First-principles data

- CrMoPd8 (space group P4/m): BEEF-vdW (remark: not the ground state) volume 15.5 Å³/atom
- trigonal KNaSbH (space group No. 156): LDA (remark: doubtful) mean electronic relative permittivity 6.248, long-wavelength refractive index (mean over directions) 2.500